{"compound": "an isolated pair of neutral Cl and Pb atoms", "system": "lowest electronic state found, spin-unrestricted", "method": "scalar-relativistic r2SCAN", "net number of unpaired electrons at 1.3 Å": 1, "net number of unpaired electrons at 1.4 Å": 1, "net number of unpaired electrons at 1.5 Å": 1, "net number of unpaired electrons at 1.6 Å": 1, "net number of unpaired electrons at 1.8 Å": 1, "net number of unpaired electrons at 2 Å": 1}
{"compound": "pair of neutral Si and Ti atoms in vacuum", "system": "spin treatment: unrestricted, state: lowest found", "method": "scalar-relativistic MP2", "remark": "unlike r2SCAN's", "net number of unpaired electrons at 0.3 Å": 4, "net number of unpaired electrons at 0.8 Å": 6, "net number of unpaired electrons at 1.2 Å": 0.00, "net number of unpaired electrons at 1.3 Å": 0.00, "net number of unpaired electrons at 2 Å": 0.00}
{"compound": "pair of neutral C and Cl atoms in vacuum", "system": "spin treatment: unrestricted, state: lowest found", "method": "scalar-relativistic r2SCAN", "net number of unpaired electrons at 1.4 Å": 1}
{"compound": "pair of neutral Al and Ca atoms in vacuum", "system": "spin treatment: unrestricted, state: lowest found", "method": "scalar-relativistic Hartree-Fock", "remark": "unlike r2SCAN's", "net number of unpaired electrons at 0.8 Å": 3, "net number of unpaired electrons at 1.1 Å": 1, "net number of unpaired electrons at 1.8 Å": 1, "net number of unpaired electrons at 2 Å": 1, "net number of unpaired electrons at 2.6 Å": 1}
{"compound": "pair of neutral F and K atoms in vacuum", "system": "spin treatment: unrestricted, state: lowest found", "method": "scalar-relativistic LDA", "remark": "unlike r2SCAN's", "net number of unpaired electrons at 0.4 Å": 2}
{"compound": "pair of neutral Mn and Tl atoms in vacuum", "system": "spin treatment: unrestricted, state: lowest found", "method": "scalar-relativistic Hartree-Fock", "remark": "unlike r2SCAN's", "net number of unpaired electrons at 0.9 Å": 2, "net number of unpaired electrons at 1 Å": 4, "net number of unpaired electrons at 1.3 Å": 8, "net number of unpaired electrons at 1.4 Å": 8, "net number of unpaired electrons at 1.5 Å": 8, "net number of unpaired electrons at 1.6 Å": 8}
{"compound": "pair of neutral As and Zr atoms in vacuum", "system": "spin treatment: unrestricted, state: lowest found", "method": "scalar-relativistic r2SCAN", "net number of unpaired electrons at 1.3 Å": 3, "net number of unpaired electrons at 1.4 Å": 3, "net number of unpaired electrons at 1.5 Å": 3, "net number of unpaired electrons at 1.6 Å": 3, "net number of unpaired electrons at 1.8 Å": 1, "net number of unpaired electrons at 2 Å": 1}
{"compound": "an isolated pair of neutral Na and Sr atoms", "system": "lowest electronic state found, spin-unrestricted", "method": "scalar-relativistic r2SCAN", "net number of unpaired electrons at 0.2 Å": 1, "net number of unpaired electrons at 0.25 Å": 1, "net number of unpaired electrons at 0.3 Å": 1, "net number of unpaired electrons at 0.35 Å": 1, "net number of unpaired electrons at 0.4 Å": 1, "net number of unpaired electrons at 0.45 Å": 1}
{"compound": "pair of neutral Ne and Fe atoms in vacuum", "system": "spin treatment: unrestricted, state: lowest found", "method": "scalar-relativistic MP2", "remark": "unlike r2SCAN's", "net number of unpaired electrons at 0.25 Å": 0.00}
{"compound": "pair of neutral Mn and Lu atoms in vacuum", "system": "spin treatment: unrestricted, state: lowest found", "method": "scalar-relativistic r2SCAN", "net number of unpaired electrons at 0.7 Å": 0.00, "net number of unpaired electrons at 0.8 Å": 0.00, "net number of unpaired electrons at 0.9 Å": 0.00, "net number of unpaired electrons at 1 Å": 0.00, "net number of unpaired electrons at 1.1 Å": 0.00, "net number of unpaired electrons at 1.2 Å": 0.00}
{"compound": "an isolated pair of neutral Kr and Ag atoms", "system": "lowest electronic state found, spin-unrestricted", "method": "scalar-relativistic MP2", "remark": "unlike r2SCAN's", "net number of unpaired electrons at 0.5 Å": 1}
{"compound": "pair of neutral C and F atoms in vacuum", "system": "spin treatment: unrestricted, state: lowest found", "method": "scalar-relativistic r2SCAN", "net number of unpaired electrons at 0.25 Å": 3, "net number of unpaired electrons at 0.3 Å": 3, "net number of unpaired electrons at 0.35 Å": 1, "net number of unpaired electrons at 0.4 Å": 1, "net number of unpaired electrons at 0.45 Å": 1, "net number of unpaired electrons at 0.5 Å": 1}
{"compound": "an isolated pair of neutral Cl and Ar atoms", "system": "lowest electronic state found, spin-unrestricted", "method": "scalar-relativistic r2SCAN", "net number of unpaired electrons at 0.15 Å": 3, "net number of unpaired electrons at 0.2 Å": 3, "net number of unpaired electrons at 0.25 Å": 3, "net number of unpaired electrons at 0.3 Å": 3, "net number of unpaired electrons at 0.35 Å": 1, "net number of unpaired electrons at 0.4 Å": 1}
{"compound": "pair of neutral Pd and Au atoms in vacuum", "system": "spin treatment: unrestricted, state: lowest found", "method": "scalar-relativistic r2SCAN", "net number of unpaired electrons at 1.1 Å": 5, "net number of unpaired electrons at 1.2 Å": 5, "net number of unpaired electrons at 1.4 Å": 1, "net number of unpaired electrons at 1.5 Å": 1, "net number of unpaired electrons at 1.6 Å": 1, "net number of unpaired electrons at 1.8 Å": 1}
{"compound": "an isolated pair of neutral Ni and Cd atoms", "system": "lowest electronic state found, spin-unrestricted", "method": "scalar-relativistic Hartree-Fock", "remark": "unlike r2SCAN's", "net number of unpaired electrons at 0.3 Å": 2, "net number of unpaired electrons at 0.8 Å": 2, "net number of unpaired electrons at 1.2 Å": 2, "net number of unpaired electrons at 1.5 Å": 2, "net number of unpaired electrons at 1.6 Å": 2, "net number of unpaired electrons at 1.8 Å": 2}
{"compound": "pair of neutral Sc and I atoms in vacuum", "system": "spin treatment: unrestricted, state: lowest found", "method": "scalar-relativistic PBE0", "remark": "unlike r2SCAN's", "net number of unpaired electrons at 1.6 Å": 0.00, "net number of unpaired electrons at 2.2 Å": 0.00}